Relaxed structures from a DFT study of the reaction N-H* + [Cu(iPr-amd)]2 → N-Cu2(iPr-amd)* + HiPr-amd (first ligand exchange; iPr-amd = N,N'-diisopropylacetamidinato) on β-Si3N4(0001) with 6.0 NH2 and 6.0 NH per nm²

They can include metastable forms, forms that only their symmetry keeps from distorting, and reference structures, such as a clean host or a free molecule. Many lattices were held, and may come from another functional. Learned potentials proposed many of the starting structures, and made any amorphous part.

A free molecule (16 C, 2 Cu, 34 H and 4 N atoms), relaxed in r2SCAN+rVV10:
56
pbc="F F F"
Cu -0.515 0.241 1.053
C 3.748 0.783 -1.817
C 3.363 -0.46 -1.018
C 3.1 -1.641 -1.946
N 2.173 -0.208 -0.202
C 2.276 0.13 1.084
C 3.637 0.361 1.7
N 1.178 0.265 1.83
C 1.268 0.558 3.262
C 1.091 2.053 3.521
C 0.214 -0.252 4.009
H 4.626 0.598 -2.444
H 3.962 1.628 -1.158
H 2.915 1.073 -2.466
H 4.205 -0.748 -0.378
H 2.814 -2.528 -1.376
H 2.281 -1.41 -2.636
H 3.99 -1.873 -2.54
H 4.029 -0.554 2.157
H 4.357 0.696 0.957
H 3.59 1.124 2.475
H 2.242 0.242 3.654
H 1.858 2.638 3.006
H 1.138 2.28 4.59
H 0.118 2.377 3.139
H -0.791 0.032 3.676
H 0.279 -0.077 5.087
H 0.338 -1.321 3.818
Cu 0.515 -0.236 -1.051
C -3.725 -0.834 1.812
C -3.366 0.426 1.027
C -3.12 1.601 1.967
N -2.174 0.205 0.205
C -2.275 -0.122 -1.084
C -3.637 -0.349 -1.7
N -1.176 -0.246 -1.832
C -1.266 -0.518 -3.268
C -1.116 -2.011 -3.551
C -0.193 0.282 -4
H -4.606 -0.676 2.442
H -3.921 -1.676 1.144
H -2.884 -1.114 2.456
H -4.216 0.705 0.394
H -2.857 2.501 1.406
H -2.29 1.377 2.647
H -4.009 1.806 2.57
H -4.052 0.582 -2.101
H -4.341 -0.736 -0.966
H -3.587 -1.068 -2.514
H -2.231 -0.176 -3.658
H -1.891 -2.591 -3.041
H -1.17 -2.223 -4.623
H -0.147 -2.359 -3.177
H 0.805 -0.027 -3.668
H -0.257 0.119 -5.08
H -0.297 1.35 -3.795

A slab (16 C, 2 Cu, 79 H, 73 N and 45 Si atoms), relaxed in r2SCAN+rVV10 with the first 60 atoms held:
215
Lattice="13.1581 0 0 -6.5791 11.3953 0 0 0 27.5" pbc="T T F"
H 10.907 0.976 6
H 6.859 1.361 6
H 1.971 1.461 6
H 4.328 4.775 6
H 0.28 5.159 6
H 8.55 5.26 6
H -2.251 8.573 6
H 6.859 8.958 6
H 1.971 9.058 6
H 4.546 1.866 6.36
H -0.657 2.727 6.36
H 9.269 3.005 6.359
H -2.033 5.664 6.36
H 5.922 6.525 6.36
H 2.689 6.803 6.359
H 4.546 9.463 6.36
H -0.657 10.323 6.36
H -3.89 10.602 6.359
N 8.772 0 7.197
Si 10.487 0.212 7.197
Si 7.731 1.379 7.197
Si 1.52 2.207 7.197
N -0.203 2.392 7.197
N 4.609 2.426 7.197
N 8.752 2.779 7.197
N 2.193 3.798 7.197
Si 3.908 4.011 7.197
Si 1.152 5.177 7.197
Si 8.099 6.006 7.197
N -1.97 6.225 7.197
N 6.376 6.191 7.197
N 2.173 6.577 7.197
N -4.386 7.597 7.197
Si -2.672 7.809 7.197
Si 7.731 8.975 7.197
Si 1.52 9.804 7.197
N -0.203 9.989 7.197
N 4.609 10.023 7.197
N -4.406 10.375 7.197
N 4.386 0 8.649
N 10.985 1.02 8.649
N 1.97 1.372 8.649
N 6.783 1.406 8.649
Si 5.059 1.591 8.649
Si -1.152 2.42 8.649
Si 9.251 3.586 8.649
N -2.193 3.799 8.649
N 4.406 4.818 8.649
N 0.203 5.205 8.649
N 8.549 5.171 8.649
Si -1.52 5.389 8.649
Si 5.427 6.218 8.649
Si 2.672 7.384 8.649
N 4.386 7.597 8.649
N -2.173 8.617 8.649
N 1.97 8.969 8.649
N 6.782 9.003 8.649
Si 5.059 9.188 8.649
Si -1.152 10.017 8.649
Si -3.908 11.183 8.649
Si 10.492 0.198 10.099
Si 7.742 1.386 10.096
Si 1.504 2.209 10.1
N -0.22 2.393 10.095
N 4.614 2.413 10.09
N 8.763 2.791 10.093
N 2.192 3.8 10.13
Si 3.914 3.997 10.099
Si 1.16 5.192 10.1
Si 8.085 6.007 10.1
N -1.962 6.211 10.096
N 6.359 6.19 10.096
N 2.182 6.593 10.096
N 8.77 7.597 10.129
Si -2.665 7.797 10.1
Si 7.736 8.987 10.1
Si 1.508 9.797 10.12
N -0.217 9.984 10.092
N 4.615 10.006 10.097
N -4.402 10.388 10.091
N 2.195 11.39 10.126
N 6.796 1.421 11.54
Si 5.08 1.581 11.545
Si -3.908 11.199 11.547
N 4.384 0 11.631
N 10.99 0.998 11.552
N 1.949 1.373 11.551
Si -1.166 2.405 11.556
Si 9.244 3.599 11.556
N 4.416 4.794 11.555
N 0.217 5.219 11.554
N 8.532 5.176 11.555
Si -1.505 5.387 11.559
Si 5.415 6.204 11.556
Si 2.662 7.403 11.562
N -2.17 8.602 11.55
N 1.941 8.968 11.588
N 6.791 9.019 11.556
Si 5.068 9.183 11.561
Si -1.16 10.007 11.552
N -2.194 3.799 11.653
N 4.385 7.594 11.655
N -0.158 2.414 12.937
N 4.565 2.439 12.927
N 8.743 2.724 12.936
N 6.423 6.22 12.94
N -2.013 6.26 12.942
N 2.203 6.492 12.94
N -0.173 10.033 12.934
N -4.398 10.327 12.931
Si 10.46 0.223 13.01
Si 7.721 1.349 13.004
Si 1.535 2.197 13.015
Si 3.9 4.004 13.007
Si 1.152 5.144 13.009
Si 8.12 6.013 13.014
Si -2.679 7.835 13.014
Si 7.73 8.968 13.007
N 4.557 10.045 12.95
Si 1.517 9.786 13.095
N 2.197 3.782 13.181
N -4.386 7.603 13.178
N 2.185 11.39 13.164
H 4.167 1.804 13.618
H 9.514 2.655 13.604
H -0.491 3.102 13.614
H -2.438 5.628 13.623
H 2.99 6.387 13.585
H 6.092 6.907 13.618
H 4.111 9.428 13.633
H -3.629 10.262 13.602
H -0.53 10.702 13.617
H 1.999 7.976 14.345
N 10.9 1.147 14.404
N 6.708 1.272 14.39
N 2.094 1.362 14.426
N 4.348 4.898 14.416
N 0.132 5.06 14.403
N 8.686 5.18 14.42
N -2.262 8.76 14.415
N 6.738 8.921 14.426
H 11.881 1.352 14.536
H 8.381 4.223 14.541
H 5.331 5.108 14.538
H -0.517 5.826 14.522
N 1.977 8.981 14.538
H 6.063 9.669 14.54
H 1.796 0.405 14.556
H 6.064 2.025 14.58
H -1.28 8.962 14.575
H 10.445 0.822 15.248
H 7.125 0.89 15.232
H 2.048 1.897 15.283
H 3.924 4.575 15.276
H 0.623 4.859 15.264
H 8.621 5.707 15.281
H 4.55 7.646 15.299
H -2.699 8.438 15.268
H 7.268 8.758 15.273
H 8.956 2.548 15.901
Cu 0.877 9.02 16.026
H -1.473 6.683 16.11
H 4.526 1.06 16.158
H 3.122 9.535 16.259
C 4.422 7.419 16.357
H 3.383 7.12 16.519
H 1.088 6.536 16.594
H 5.069 6.575 16.605
H 5.795 2.112 16.805
N 3.948 9.746 16.845
H 12.443 0.633 16.945
C 8.869 2.709 16.977
H 5.837 8.851 17.025
C 4.868 1.587 17.051
H 9.086 3.761 17.189
C -1.627 6.633 17.19
C 4.786 8.607 17.224
H 4.121 2.34 17.326
H 7.834 2.504 17.273
C 4.059 10.986 17.349
Cu 1.207 11.231 17.338
N 9.596 0.396 17.376
H 10.843 2.101 17.437
H -2.57 7.141 17.414
H -1.731 5.58 17.474
N -0.247 8.682 17.499
C 9.829 1.813 17.739
C 0.83 6.502 17.659
C 12.014 0.04 17.761
N -0.586 10.931 17.826
C -0.449 7.287 17.913
H 6.099 10.591 17.925
H 0.705 5.455 17.957
C -0.947 9.665 18.057
C 5.083 0.622 18.21
H 1.664 6.928 18.221
H 4.1 0.203 18.446
H -3.07 9.511 18.378
H 12.003 0.657 18.657
C 4.62 8.286 18.708
H 3.574 8.045 18.92
C -2.14 9.372 18.939
H -0.632 7.246 18.997
H 5.238 7.428 18.988
H 6.547 1.842 19.222
C 9.677 2.007 19.246
H -2.134 8.348 19.302
H 4.901 9.132 19.342
C 5.591 1.359 19.445
H 9.834 3.055 19.52
H 8.67 1.715 19.554
H 10.383 1.394 19.812
H 4.885 2.136 19.758
H -2.172 10.039 19.801
H 5.75 0.673 20.282

A slab (16 C, 2 Cu, 79 H, 73 N and 45 Si atoms), relaxed in r2SCAN+rVV10 with the first 60 atoms held:
215
Lattice="13.1581 0 0 -6.5791 11.3953 0 0 0 27.5" pbc="T T F"
H 10.907 0.976 6
H 6.859 1.361 6
H 1.971 1.461 6
H 4.328 4.775 6
H 0.28 5.159 6
H 8.55 5.26 6
H -2.251 8.573 6
H 6.859 8.958 6
H 1.971 9.058 6
H 4.546 1.866 6.36
H -0.657 2.727 6.36
H 9.269 3.005 6.359
H -2.033 5.664 6.36
H 5.922 6.525 6.36
H 2.689 6.803 6.359
H 4.546 9.463 6.36
H -0.657 10.323 6.36
H -3.89 10.602 6.359
N 8.772 0 7.197
Si 10.487 0.212 7.197
Si 7.731 1.379 7.197
Si 1.52 2.207 7.197
N -0.203 2.392 7.197
N 4.609 2.426 7.197
N 8.752 2.779 7.197
N 2.193 3.798 7.197
Si 3.908 4.011 7.197
Si 1.152 5.177 7.197
Si 8.099 6.006 7.197
N -1.97 6.225 7.197
N 6.376 6.191 7.197
N 2.173 6.577 7.197
N -4.386 7.597 7.197
Si -2.672 7.809 7.197
Si 7.731 8.975 7.197
Si 1.52 9.804 7.197
N -0.203 9.989 7.197
N 4.609 10.023 7.197
N -4.406 10.375 7.197
N 4.386 0 8.649
N 10.985 1.02 8.649
N 1.97 1.372 8.649
N 6.783 1.406 8.649
Si 5.059 1.591 8.649
Si -1.152 2.42 8.649
Si 9.251 3.586 8.649
N -2.193 3.799 8.649
N 4.406 4.818 8.649
N 0.203 5.205 8.649
N 8.549 5.171 8.649
Si -1.52 5.389 8.649
Si 5.427 6.218 8.649
Si 2.672 7.384 8.649
N 4.386 7.597 8.649
N -2.173 8.617 8.649
N 1.97 8.969 8.649
N 6.782 9.003 8.649
Si 5.059 9.188 8.649
Si -1.152 10.017 8.649
Si -3.908 11.183 8.649
N 8.773 -0.001 10.125
Si 10.493 0.2 10.099
Si 7.74 1.389 10.099
Si 1.506 2.208 10.102
N -0.219 2.393 10.095
N 4.617 2.413 10.095
N 8.76 2.793 10.094
N 2.193 3.799 10.131
Si 3.914 3.998 10.101
Si 1.159 5.189 10.101
Si 8.084 6.007 10.1
N -1.962 6.211 10.095
N 6.359 6.191 10.095
N 2.181 6.59 10.094
N -4.387 7.597 10.13
Si -2.665 7.797 10.1
Si 7.738 8.988 10.1
Si 1.506 9.804 10.101
N -0.218 9.988 10.093
N 4.617 10.009 10.094
N -4.398 10.39 10.094
N 10.991 1.003 11.55
N 4.388 0 11.648
N 1.954 1.376 11.556
N 6.797 1.418 11.551
Si 5.079 1.586 11.556
Si -1.163 2.408 11.556
Si 9.244 3.6 11.558
N 4.411 4.801 11.556
N 0.214 5.216 11.556
N 8.531 5.175 11.555
Si -1.506 5.385 11.558
Si 5.414 6.207 11.556
Si 2.665 7.4 11.557
N -2.169 8.601 11.552
N 1.951 8.971 11.553
N 6.794 9.018 11.554
Si 5.074 9.184 11.556
Si -1.161 10.005 11.555
Si -3.909 11.2 11.555
N 10.963 3.798 11.653
N 4.384 7.597 11.65
N -0.157 2.416 12.939
N 4.569 2.453 12.938
N 8.746 2.726 12.94
N 6.42 6.222 12.938
N -2.018 6.253 12.941
N 2.174 6.52 12.938
N -0.159 10.008 12.938
N 4.568 10.05 12.941
N -4.404 10.326 12.938
Si 10.475 0.228 13.01
Si 7.725 1.355 13.014
Si 1.538 2.207 13.02
Si 3.9 4.022 13.018
Si 1.146 5.156 13.016
Si 8.115 6.013 13.013
Si -2.681 7.829 13.014
Si 7.726 8.964 13.012
Si 1.536 9.803 13.018
N 2.196 3.795 13.183
N -4.386 7.601 13.178
N 2.194 11.391 13.163
H 4.164 1.819 13.627
H 9.513 2.665 13.614
H -0.495 3.094 13.623
H -2.454 5.622 13.616
H 2.933 6.472 13.619
H 6.084 6.906 13.617
H 4.112 9.421 13.606
H -3.64 10.267 13.614
H -0.495 10.692 13.618
N 10.893 1.138 14.413
N 6.727 1.261 14.414
N 2.097 1.375 14.431
N 4.339 4.925 14.424
N 0.14 5.082 14.423
N 8.677 5.179 14.418
N -2.255 8.746 14.417
N 6.724 8.892 14.419
N 2.113 8.98 14.418
H 8.373 4.222 14.535
H -0.553 5.812 14.522
H 6.023 9.613 14.531
H 1.794 0.418 14.556
H 11.872 1.34 14.567
H 6.074 2.007 14.604
H 5.32 5.136 14.551
H 1.801 8.032 14.581
H -1.276 8.958 14.56
H 10.426 0.822 15.256
H 7.169 0.914 15.257
H 2.021 1.909 15.287
H 3.913 4.603 15.284
H 0.648 4.936 15.287
H 8.588 5.704 15.279
H -2.68 8.4 15.267
H 7.214 8.692 15.281
H 2.139 9.52 15.278
H 4.245 7.888 15.629
H 8.757 2.599 16.083
H -0.606 7.216 16.295
H 6.067 11.076 16.447
H 4.831 1.168 16.478
H 5.247 6.818 16.621
C 4.448 7.565 16.652
H 11.063 2.249 16.909
H 9.383 3.964 17.026
H 3.549 7.082 17.045
H 6.159 2.168 17.088
C 9.073 2.916 17.081
H 5.796 9.122 17.126
H -1.303 5.943 17.319
C -1.076 7.013 17.262
H -2.02 7.562 17.296
C 12.238 0.024 17.403
C 5.198 1.713 17.351
H 1.572 6.577 17.368
N 9.837 0.637 17.529
H 12.421 1.091 17.474
C 4.858 8.735 17.535
N 3.83 9.785 17.518
C 4.19 11.069 17.499
C 10.221 2.057 17.586
H 4.495 2.521 17.584
Cu 8.042 0.197 17.815
H 8.212 2.846 17.757
Cu 2.054 9.269 17.818
N 0.279 8.845 18.25
H 6.227 10.928 18.197
N -0.287 11.097 18.243
H -2.762 9.75 18.314
C 1.099 6.539 18.355
C -0.128 7.438 18.381
C -0.607 9.824 18.476
C 5.351 0.785 18.551
H 0.809 5.502 18.553
H 4.358 0.38 18.762
C 10.609 2.47 19.004
H 10.889 3.528 19.04
H 5.869 7.486 19.003
C 5.111 8.275 18.97
C -1.977 9.507 19.036
H 1.836 6.844 19.104
H -2.084 8.463 19.309
H 11.447 1.88 19.383
H -0.617 7.277 19.353
H 4.184 7.881 19.399
H 6.818 1.968 19.608
H 5.441 9.104 19.602
H 9.76 2.314 19.678
C 5.821 1.548 19.787
H -2.162 10.104 19.932
H 5.14 2.369 20.03
H 5.894 0.884 20.653

A slab (16 C, 2 Cu, 79 H, 73 N and 45 Si atoms), relaxed in r2SCAN+rVV10 with the first 60 atoms held:
215
Lattice="13.1581 0 0 -6.5791 11.3953 0 0 0 27.5" pbc="T T F"
H 10.907 0.976 6
H 6.859 1.361 6
H 1.971 1.461 6
H 4.328 4.775 6
H 0.28 5.159 6
H 8.55 5.26 6
H -2.251 8.573 6
H 6.859 8.958 6
H 1.971 9.058 6
H 4.546 1.866 6.36
H -0.657 2.727 6.36
H 9.269 3.005 6.359
H -2.033 5.664 6.36
H 5.922 6.525 6.36
H 2.689 6.803 6.359
H 4.546 9.463 6.36
H -0.657 10.323 6.36
H -3.89 10.602 6.359
N 8.772 0 7.197
Si 10.487 0.212 7.197
Si 7.731 1.379 7.197
Si 1.52 2.207 7.197
N -0.203 2.392 7.197
N 4.609 2.426 7.197
N 8.752 2.779 7.197
N 2.193 3.798 7.197
Si 3.908 4.011 7.197
Si 1.152 5.177 7.197
Si 8.099 6.006 7.197
N -1.97 6.225 7.197
N 6.376 6.191 7.197
N 2.173 6.577 7.197
N -4.386 7.597 7.197
Si -2.672 7.809 7.197
Si 7.731 8.975 7.197
Si 1.52 9.804 7.197
N -0.203 9.989 7.197
N 4.609 10.023 7.197
N -4.406 10.375 7.197
N 4.386 0 8.649
N 10.985 1.02 8.649
N 1.97 1.372 8.649
N 6.783 1.406 8.649
Si 5.059 1.591 8.649
Si -1.152 2.42 8.649
Si 9.251 3.586 8.649
N -2.193 3.799 8.649
N 4.406 4.818 8.649
N 0.203 5.205 8.649
N 8.549 5.171 8.649
Si -1.52 5.389 8.649
Si 5.427 6.218 8.649
Si 2.672 7.384 8.649
N 4.386 7.597 8.649
N -2.173 8.617 8.649
N 1.97 8.969 8.649
N 6.782 9.003 8.649
Si 5.059 9.188 8.649
Si -1.152 10.017 8.649
Si -3.908 11.183 8.649
Si 10.49 0.202 10.1
Si 7.741 1.39 10.098
Si 1.504 2.209 10.1
N -0.22 2.394 10.094
N 4.616 2.412 10.092
N 8.762 2.793 10.094
N 2.192 3.801 10.128
Si 3.913 3.996 10.099
Si 1.159 5.191 10.101
Si 8.086 6.007 10.1
N -1.96 6.211 10.096
N 6.36 6.19 10.094
N 2.184 6.593 10.098
N -4.386 7.596 10.125
Si -2.665 7.796 10.1
Si 7.74 8.985 10.099
Si 1.506 9.802 10.104
N -0.218 9.982 10.095
N 4.614 10.009 10.097
N -4.4 10.389 10.092
N 2.192 11.392 10.125
N 10.979 1.009 11.549
N 6.796 1.417 11.545
Si 5.08 1.579 11.549
N 1.953 1.378 11.551
Si -1.166 2.409 11.556
Si 9.245 3.603 11.558
N 4.411 4.798 11.553
N 0.219 5.23 11.557
N 8.532 5.178 11.554
Si -1.504 5.392 11.562
Si 5.419 6.201 11.556
Si 2.672 7.399 11.561
N -2.175 8.6 11.552
N 1.951 8.97 11.57
N 6.798 9.009 11.551
Si 5.08 9.184 11.553
Si -1.168 10 11.553
Si -3.912 11.201 11.551
N -2.193 11.391 11.639
N -2.193 3.803 11.653
N 4.391 7.595 11.657
N -0.159 2.412 12.936
N 4.565 2.439 12.928
N 8.742 2.732 12.938
N 6.423 6.213 12.939
N -2.012 6.264 12.945
N -0.169 10.002 12.939
N 4.583 10.072 12.926
N -4.411 10.334 12.934
Si 10.475 0.241 13.02
Si 7.716 1.366 13.015
Si 1.535 2.204 13.016
Si 3.902 4.004 13.008
Si 1.148 5.154 13.016
Si 8.12 6.01 13.018
N 2.197 6.521 12.961
Si -2.684 7.836 13.022
Si 7.729 8.969 13.012
Si 1.519 9.834 13.014
N 8.772 0.005 13.158
N 2.196 3.794 13.169
N 8.767 7.602 13.173
H 4.161 1.806 13.619
H 9.502 2.677 13.619
H -0.498 3.089 13.621
H -2.435 5.63 13.625
H 3.006 6.364 13.572
H 6.069 6.875 13.629
H -3.65 10.282 13.615
H -0.52 10.665 13.634
H 4.491 9.476 13.74
H 2.01 7.974 14.301
N 10.885 1.133 14.426
N 6.711 1.256 14.396
N 2.1 1.381 14.424
N 4.34 4.903 14.409
N 0.135 5.063 14.407
N 8.689 5.189 14.422
N -2.284 8.763 14.423
N 6.742 8.924 14.435
H -0.528 5.814 14.541
N 1.925 8.977 14.512
H 1.795 0.429 14.574
H 11.856 1.355 14.592
H 6.05 1.993 14.588
H 8.378 4.24 14.58
H 5.318 5.108 14.558
H -1.31 8.933 14.65
H 6.236 9.76 14.698
H 2.778 9.295 14.989
H 7.144 0.897 15.244
H 7.206 8.531 15.243
H 10.387 0.852 15.268
H 2.078 1.923 15.278
H 3.881 4.628 15.267
H 0.614 4.839 15.268
H 8.685 5.729 15.278
H 4.399 7.625 15.303
H -2.784 8.48 15.256
H 8.885 2.625 15.918
H -1.542 6.669 16.117
Cu 0.843 9.025 16.1
H 4.467 1.048 16.156
C 4.294 7.391 16.365
H 3.274 7.037 16.541
H 1.021 6.528 16.613
H 4.987 6.573 16.586
H 5.747 2.078 16.82
H 12.252 0.625 16.875
C 8.823 2.753 17
H 5.63 8.905 16.973
N 3.628 9.649 16.974
C 4.808 1.57 17.054
H 9.07 3.791 17.246
C -1.693 6.596 17.197
C 4.601 8.601 17.232
N 9.479 0.412 17.302
H 4.071 2.335 17.323
H 7.788 2.564 17.307
C 3.894 10.887 17.316
H 10.785 2.072 17.396
H -2.642 7.086 17.433
Cu 1.112 11.25 17.364
H -1.781 5.537 17.463
N -0.33 8.653 17.515
C 9.769 1.794 17.707
C 0.764 6.488 17.678
C 5.298 11.359 17.663
H 5.995 10.53 17.755
N -0.675 10.902 17.825
C -0.524 7.258 17.928
H 0.656 5.439 17.974
C -1.032 9.64 18.068
C 4.999 0.597 18.211
H 1.592 6.929 18.238
H 4.01 0.187 18.438
H -3.155 9.482 18.397
H 11.904 0.53 18.595
C 4.588 8.216 18.713
H 5.286 7.398 18.923
H -0.713 7.214 19.01
H 3.581 7.899 19.002
C -2.221 9.347 18.953
H 6.476 1.789 19.235
C 9.658 1.967 19.223
H -2.212 8.325 19.322
H 4.856 9.07 19.342
C 5.509 1.324 19.451
H 8.641 1.723 19.544
H 9.878 2.997 19.523
H 10.336 1.299 19.76
H 4.814 2.111 19.759
H -2.253 10.019 19.812
H 5.652 0.635 20.288

A slab (16 C, 2 Cu, 79 H, 73 N and 45 Si atoms), relaxed in r2SCAN+rVV10 with the first 60 atoms held:
215
Lattice="13.1581 0 0 -6.5791 11.3953 0 0 0 27.5" pbc="T T F"
H 10.907 0.976 6
H 6.859 1.361 6
H 1.971 1.461 6
H 4.328 4.775 6
H 0.28 5.159 6
H 8.55 5.26 6
H -2.251 8.573 6
H 6.859 8.958 6
H 1.971 9.058 6
H 4.546 1.866 6.36
H -0.657 2.727 6.36
H 9.269 3.005 6.359
H -2.033 5.664 6.36
H 5.922 6.525 6.36
H 2.689 6.803 6.359
H 4.546 9.463 6.36
H -0.657 10.323 6.36
H -3.89 10.602 6.359
N 8.772 0 7.197
Si 10.487 0.212 7.197
Si 7.731 1.379 7.197
Si 1.52 2.207 7.197
N -0.203 2.392 7.197
N 4.609 2.426 7.197
N 8.752 2.779 7.197
N 2.193 3.798 7.197
Si 3.908 4.011 7.197
Si 1.152 5.177 7.197
Si 8.099 6.006 7.197
N -1.97 6.225 7.197
N 6.376 6.191 7.197
N 2.173 6.577 7.197
N -4.386 7.597 7.197
Si -2.672 7.809 7.197
Si 7.731 8.975 7.197
Si 1.52 9.804 7.197
N -0.203 9.989 7.197
N 4.609 10.023 7.197
N -4.406 10.375 7.197
N 4.386 0 8.649
N 10.985 1.02 8.649
N 1.97 1.372 8.649
N 6.783 1.406 8.649
Si 5.059 1.591 8.649
Si -1.152 2.42 8.649
Si 9.251 3.586 8.649
N -2.193 3.799 8.649
N 4.406 4.818 8.649
N 0.203 5.205 8.649
N 8.549 5.171 8.649
Si -1.52 5.389 8.649
Si 5.427 6.218 8.649
Si 2.672 7.384 8.649
N 4.386 7.597 8.649
N -2.173 8.617 8.649
N 1.97 8.969 8.649
N 6.782 9.003 8.649
Si 5.059 9.188 8.649
Si -1.152 10.017 8.649
Si -3.908 11.183 8.649
Si 10.49 0.202 10.1
Si 7.741 1.39 10.098
Si 1.504 2.209 10.1
N -0.221 2.394 10.095
N 4.615 2.412 10.092
N 8.762 2.793 10.094
N 2.191 3.8 10.127
Si 3.913 3.996 10.099
Si 1.159 5.191 10.101
Si 8.086 6.007 10.1
N -1.96 6.211 10.096
N 6.36 6.189 10.095
N 2.183 6.593 10.099
N -4.386 7.596 10.124
Si -2.666 7.796 10.099
Si 7.74 8.985 10.099
Si 1.506 9.802 10.104
N -0.218 9.982 10.095
N 4.614 10.009 10.098
N -4.401 10.389 10.093
N 2.192 11.391 10.125
N 6.796 1.417 11.544
Si 5.079 1.579 11.549
N -2.177 8.601 11.55
N 10.979 1.008 11.551
N 1.95 1.378 11.552
Si -1.167 2.409 11.557
Si 9.245 3.603 11.558
N 4.41 4.798 11.553
N 0.219 5.229 11.557
N 8.532 5.178 11.554
Si -1.504 5.392 11.562
Si 5.419 6.201 11.557
Si 2.672 7.399 11.561
N 1.95 8.971 11.571
N 6.797 9.007 11.553
Si 5.08 9.183 11.553
Si -1.17 10.001 11.552
Si -3.914 11.201 11.552
N -2.195 11.392 11.639
N -2.193 3.804 11.654
N 4.39 7.595 11.657
N -0.162 2.411 12.938
N 4.563 2.44 12.926
N 8.74 2.731 12.937
N 6.424 6.211 12.94
N -2.008 6.267 12.944
N -0.173 10.002 12.938
N 4.582 10.069 12.927
N -4.414 10.334 12.935
Si 10.474 0.237 13.022
Si 7.715 1.364 13.015
Si 1.533 2.205 13.017
Si 3.901 4.005 13.008
Si 1.148 5.156 13.017
Si 8.121 6.01 13.019
N 2.196 6.522 12.961
Si -2.684 7.837 13.02
Si 7.727 8.967 13.013
Si 1.514 9.833 13.015
N 8.771 0.002 13.159
N 2.194 3.794 13.17
N 8.768 7.601 13.173
H 4.164 1.807 13.618
H 9.496 2.684 13.622
H -0.504 3.084 13.625
H -2.421 5.632 13.629
H 3.003 6.369 13.576
H 6.069 6.87 13.632
H -3.65 10.279 13.613
H -0.527 10.659 13.636
H 4.489 9.471 13.739
H 1.98 7.971 14.31
N 10.883 1.12 14.435
N 6.708 1.258 14.393
N 2.099 1.381 14.425
N 4.337 4.904 14.41
N 0.14 5.07 14.413
N 8.694 5.19 14.422
N -2.288 8.769 14.418
N 6.742 8.92 14.441
N 1.905 8.975 14.518
H 1.798 0.428 14.574
H 11.852 1.344 14.609
H 6.054 1.999 14.588
H 8.381 4.246 14.596
H 5.316 5.105 14.562
H -0.505 5.834 14.56
H -1.317 8.939 14.656
H 6.239 9.761 14.697
H 2.763 9.283 14.989
H 7.131 0.886 15.241
H -2.798 8.496 15.249
H 10.376 0.843 15.272
H 2.082 1.922 15.279
H 3.878 4.622 15.266
H 0.625 4.833 15.268
H 8.732 5.737 15.271
H 7.222 8.546 15.251
H 4.352 7.601 15.363
H 8.861 2.6 15.887
H 4.465 1.206 16.088
H -1.595 6.678 16.087
Cu 0.814 9.046 16.108
C 4.193 7.37 16.421
H 3.158 7.04 16.549
H 0.942 6.533 16.662
H 4.855 6.536 16.672
H 5.76 2.159 16.836
H 12.228 0.497 16.897
C 4.795 1.677 17.017
C 8.798 2.754 16.966
N 3.528 9.628 17.036
H 5.525 8.873 17.062
H 9.067 3.791 17.191
C -1.78 6.634 17.164
N 9.408 0.407 17.315
H 4.077 2.458 17.293
H 7.758 2.593 17.271
C 4.49 8.572 17.303
Cu 1.032 11.277 17.345
H 10.743 2.043 17.392
H -2.735 7.133 17.356
C 3.809 10.867 17.361
H -1.88 5.583 17.453
N -0.416 8.696 17.486
C 9.719 1.79 17.698
C 0.659 6.526 17.722
C 5.215 11.319 17.725
N -0.773 10.951 17.755
C -0.632 7.308 17.916
H 5.875 10.478 17.921
H 0.537 5.487 18.046
C -1.138 9.692 17.999
C 4.906 0.651 18.137
H -3.27 9.526 18.232
H 3.896 0.255 18.292
H 1.475 6.981 18.287
H 11.807 0.569 18.603
C 4.448 8.178 18.781
C -2.364 9.408 18.837
H -0.854 7.284 18.992
H 5.137 7.354 18.997
H 3.434 7.865 19.049
C 9.595 1.997 19.21
H -2.367 8.394 19.226
H 6.355 1.76 19.284
C 5.367 1.314 19.432
H 4.71 9.025 19.421
H 8.563 1.801 19.519
H 9.852 3.024 19.491
H 4.676 2.105 19.74
H -2.443 10.096 19.68
H 10.236 1.313 19.77
H 5.452 0.587 20.245
